Task: estimate the rev-vdW-DF2 result for the CO adsorbate on the RhAl(110) slab with mixed Al–Rh termination and a pre-existing Al adlayer of 11.9 atoms/nm² (1.01 nm² cell) (remark: this method missed its lab check on clean surfaces; the surface itself rearranges).
Answer: adsorption energy (negative values indicate binding) -0.89 eV and adsorption energy difference from the bare surface (positive if weaker) 0.99 eV

Task: estimate the harmonic transition-state theory on r2SCAN+rVV10//rev-vdW-DF2 result for IrCl(CO)3* → Ir(CO)3* + Cl* on Si-terminated IrSi(011) (b < a < c) with 10.2 H nm⁻² preadsorbed (1.57 nm² cell) (remark: the same calculation in rev-vdW-DF2 missed its lab check on clean surfaces' barriers; the layer rearranges into a higher form than its reference, and a lower one may exist; any barrier to entering the layer is left out; may be too fast, as any rise to the separated fragments isn't counted).
Answer: log10 of the reactive uptake coefficient at 300 °C, excluding site blocking by the layer 0.0

Q: What does HSE06-D3(BJ) on r2SCAN+rVV10 geometries give for one S atom on free-standing monolayer 1H-MoS2 with two S vacancies, one in each face and as close as they can be (remark: barely checked against measurements)?
A: The binding energy at the most stable site (relative to the free atom, positive if bound) is 6.41 eV and the deepest-site energy referenced to an adatom on the defect-free sheet is -4.33 eV.

Q: What does rev-vdW-DF2 give for the band of the antisymmetric N-H stretch of NH2 bonded to Si (one mode per cell) at the reacting site after the step N-H* + HfCl4 → N-HfCl3* + HCl on β-Si3N4(0001) with 6.0 NH2 and 6.0 NH per nm² (1.5 nm² cell) (remark: not checked against measurements; the product may have lower forms)?
A: The out-of-plane IR intensity per cell is 1.3 km/mol.

Task: estimate the DFT (PBEsol) result for perovskite BaZrO3 with 2 Er substituting for Zr and 1 O vacancy per 8 formula units (lowest arrangement found, stress-free, space group Pmm2, pseudocubic axes a ≤ b ≤ c) (remark: not checked against measurements).
Answer: lattice parameter a 4.180 angstrom, length of lattice vector b 4.202 angstrom, c 4.222 angstrom, cell volume divided by the number of formula units 74.16 Å^3 and mean bridging-anion bond angle between neighbouring octahedra 168.1 deg

Q: What does r2SCAN+rVV10//rev-vdW-DF2 give for the reaction HCHO* → HCO* + H* on Rh(111) precovered with 11.9 F per nm² (1.01 nm² cell) (remark: the same calculation in rev-vdW-DF2 missed its lab check on clean surfaces' barriers; the barrier may be too high, as the path starts above the reactants' lowest state; any barrier to entering the layer is left out; only an estimate, as no saddle converged; the slab's lower magnetic state isn't used)?
A: The transition-state energy referenced to the vapour-phase reactant is -0.14 eV.

Q: What does harmonic transition-state theory on rev-vdW-DF2 give for AlH(CH3)2* dissociation to Al(CH3)2* + H* on the Al/Ni termination of NiAl(110), EtCp-precovered at 3.0 nm⁻² (1.64 nm² cell) (remark: this method missed its lab check on clean surfaces' barriers; the layer rearranges into a higher form than its reference, and a lower one may exist)?
A: The log10 of the rate constant of the forward reaction in s⁻¹ at 200 °C is 11.9, the log10 of the rate constant of the forward reaction in s⁻¹ at 300 °C is 12.2, the log10 of the rate constant of the forward reaction in s⁻¹ at 400 °C is 12.4 and the log10 of the reverse rate constant in s⁻¹ at 300 °C, per site at unit coverages is 12.5.

Task: estimate the LC-ωPBE-D3(BJ)/SMD//B3LYP-D4 result for the aqueous etch step in which HF2⁻ breaks the Si-N bond of Si(NH2)2-NH in silicon nitride modeled as the ring cluster Si(NH2)2NH(SiH2NH)3 (3 further explicit waters, etchant at 1 mol/L, an alternative to the lowest path found, associative path) (remark: this method missed its lab check; ωB97M-V's Si-N barriers are far below those from measured etch rates).
Answer: ΔG‡(25 °C, largest rise from reactants or any earlier minimum) 60.1 kJ mol⁻¹

Q: What does transition-state theory on ωB97M-V//r2SCAN+rVV10 give for the ligand transfer F* + SiCl4 → Cl* + SiFCl3, which hands Cl to a top Hf atom (originally bonded to 6 F; already with 2 Cl in place of as many F) on (100) HfF4 (1.52 nm² cell) (remark: r2SCAN+rVV10 missed its lab check on barriers)?
A: The log10(rate/s⁻¹) per free site, from the gas at 1 Torr and 150 °C is -11.1, the log10(rate/s⁻¹) per free site, from the gas at 1 Torr and 250 °C is -9.0, the log10(rate/s⁻¹) per free site, from the gas at 1 Torr and 350 °C is -7.5, the lg(k/s⁻¹) at 150 °C, reactant already adsorbed is -4.1, the lg(k/s⁻¹) at 250 °C, reactant already adsorbed is -1.3 and the lg(k/s⁻¹) at 350 °C, reactant already adsorbed is 0.6.

Task: estimate the r2SCAN+rVV10 on rev-vdW-DF2 geometries result for an ordered monolayer of the aminosilane C10H17NSi (O-H* + R-SiMe2(NMe2) → O-SiMe2R* + HNMe2, R = phenyl) on (0001) face of 4H-SiC fully covered with OH, one on each surface Si atom (3.05 molecules per nm², 2 per cell) (remark: not checked against measurements; on the hexagonally stacked one of this polytype's two terraces).
Answer: reaction energy per molecule relative to the uncoated surface and gas-phase molecules (negative = favorable) -0.11 eV

Q: What does r2SCAN + harmonic transition-state theory give for B interstitial migration in orthorhombic ZrSi2 in Cmcm, no. 63 (at rest B takes a site of Si and pushes that atom out, in the fastest direction, along [100]) (remark: not checked against measurements; one saddle of the network is mostly a move of host atoms, with an assumed prefactor; an unconverged hop may be higher; most of the impurity would be trapped at vacancies, so a measured diffusivity would be lower)?
A: The log₁₀[D(100 °C)/(m² s⁻¹)] is -21.8, the log₁₀[D(400 °C)/(m² s⁻¹)] is -14.4, the log₁₀[D(800 °C)/(m² s⁻¹)] is -11.0, the apparent activation energy of the diffusion coefficient at 400 °C is 1.23 eV and the log₁₀[D₀/(m² s⁻¹)] at 400 °C is -5.3.

Task: estimate the hybrid DFT (HSE06) result for P on Si's site next to a vacancy of Hf in HfSiO4 in I41/amd (in its lowest form at each charge) (remark: its two charges lie on unlike sites or axes; not checked against measurements).
Answer: defect level E(-1/-3) − E_v, hydrostatic strain with ΔV/V₀ = -1.5% 1.943 eV, defect level E(-1/-3) − E_v, hydrostatic strain with ΔV/V₀ = +1.5% 1.851 eV, CTL (-1/-3) referenced to the valence band edge, -2% in-plane biaxial strain on (001) 1.987 eV, CTL (-1/-3) referenced to the valence band edge, +2% in-plane biaxial strain on (001) 1.839 eV, Fermi level above E_V at which the stable charge state changes between -1 and -3, for the lowest-energy defect orientation at -1% strain under uniaxial stress along [100] 1.933 eV and Fermi level above E_V at which the stable charge state changes between -1 and -3, for the lowest-energy defect orientation at +1% strain under uniaxial stress along [100] 1.897 eV